Simulation summary

[HSE06 hybrid DFT] HgIn4As4O (space group R3m): heat of formation = -0.3 eV per atom
[rev-vdW-DF2] Sn2Te (space group P63/mmc, No. 194): cell volume per atom = 32 Å³ per atom
[DFT (PBEsol)] BaHN (space group Cmcm, No. 63): computed band gap = 1.2 eV
[r2SCAN meta-GGA] NiRh2ScB (space group P4/mmm, No. 123), +1.5% isotropic strain within the (110) plane: density of states within about 0.2 eV of the Fermi energy = 0.059 states/eV per atom, strain-induced change in total energy = 6.173 meV/atom, mean in-plane stress σ∥ (positive = tensile) = 5.004 GPa
[DFT-LDA] Ba6Te2S3Se (space group C2, No. 5): cell volume per atom = 35 Å³ per atom
[r²SCAN+rVV10] SnPtS4 (space group P3m1), 2 + 2 superlattice: computed band gap = 0.8 eV
[PET-OMAD-S (machine-learned potential)] Nb2Ta2Hf (space group C2/m, No. 12): polycrystalline shear modulus in the Voigt-Reuss-Hill approximation = 27.25 GPa, polycrystalline Young's modulus (Hill) = 76.89 GPa, Poisson's ratio (Hill) = 0.411, longitudinal acoustic velocity (polycrystalline average) = 3.690 km s⁻¹, transverse acoustic velocity vT in polycrystalline form = 1.436 km s⁻¹, elastic-constant Debye temperature TD = 184.1 K
[DFT (PBEsol)] PbSi6C2Ge5 (space group R3m, No. 160): single-crystal elastic constant C33 = 201.6 GPa, single-crystal elastic constant C44 = 48.91 GPa, Poisson's ratio (Hill) = 0.242, longitudinal acoustic velocity (polycrystalline average) = 5.803 km s⁻¹, transverse acoustic velocity vT in polycrystalline form = 3.385 km s⁻¹, elastic-constant Debye temperature TD = 417.5 K